Computed values

Rb2CaCl2Br2 (I4/mmm) by SCAN+rVV10 → computed smallest direct gap 5.172 eV